Calculated properties

CuBiTeSe (space group Pmc21) (+2% biaxial strain in the (100) plane) was studied in DFT-PBE (remark: doubtful), where its density of states within about 0.2 eV of the Fermi energy equals 0.095 states/eV per atom.
NaZn2Ge2 (space group I4/mmm) was studied in r2SCAN+rVV10, where its density of states within about 0.2 eV of the Fermi energy equals 0.185 states/eV per atom.
Within DFT (LDA), Mn2Co3Pt (space group Cmmm) is found to have a density of states within about 0.2 eV of the Fermi energy of 1.512 states/eV per atom, a DOS spin polarization near EF of 7.50 % and a maximum local spin moment of 2.520 μB.
Ni2SeO (space group P4/mmm) (at 5 GPa) was studied in DFT-PBEsol, where its density of states within about 0.2 eV of the Fermi energy equals 0.865 states/eV per atom and its mean Fermi speed equals 4.674 10⁵ m/s.